## Cu<sub>4</sub>Si (space group I4/m), -0.5% strain applied along the [110] axis
r2SCAN+D3(BJ)-ATM results
average volume per atom: 11.4 Å³ per atom

## CdCr2VO6 (space group R3), R3 order with 75% unlike pairs
r²SCAN results
magnetic moment per atom: 0.70 μB per atom

## ZnHfO3 (space group Amm2)
SOGGA results
average volume per atom: 16.7 Å³ per atom

## Y3RhZn2 (space group P4/mmm)
r²SCAN results
E<sub>f</sub>: -0.57 eV per atom

## Sr2MoCdO6 (space group Fm-3m), in the Sr2UCdO6 lattice
r2SCAN+D3(BJ) results
remark: doubtful
hole conductivity effective mass (directional harmonic mean): 1.744 mₑ

## MgZnZr (space group P4/nmm), strained +1.5% in shear between [100] and [001]
BLYP results
N(E) within ~0.2 eV of E<sub>F</sub>: 0.622 states/eV per atom
E<sub>strain</sub>: 0.613 meV/atom
shear stress component: 0.621 GPa

## CrMn<sub>3</sub>S<sub>6</sub> (space group R-3)
PBEsol results
lattice parameter a: 5.689 Å
c-axis length: 15.99 Å
mass density: 4.548 g/cm3
avg. NN distance r<sub>NN</sub>: 2.293 Å

## Au<sub>4</sub>CaP<sub>2</sub> (space group Cmmm)
MS-PBEl results
N(E) within ~0.2 eV of E<sub>F</sub>: 0.207 states/eV per atom